[hybrid DFT (HSE06)] Bi2Ge3O9 [#176], substitutional boron on the germanium site, 1 in 6: calculated widest gap near the Fermi level = 2.497 eV, calculated gap between filled and empty levels = 2.181 eV, net spin moment of the cell = 1 μB, largest spin moment on one atom = 0.387 μB